Calculated properties

Crystal & Symmetry & Case & Functional & Remark & Bulk resistivity × MFP, basal plane [10⁻¹⁶ Ω m²] & ρλ product along [001] [10⁻¹⁶ Ω m²] \\
\hline
orthorhombic Zn$_2$CuMg & #65 & - & DFT (PBEsol) & doubtful: it relaxed to a cell whose proportions differ from the given one's by over 8% & 7.180 & 8.115 \\
tetragonal AuIrPdTi & #119 & at the lattice parameters of TiPdNiAu & DFT (r2SCAN) & - & 15.52 & 9.501 \\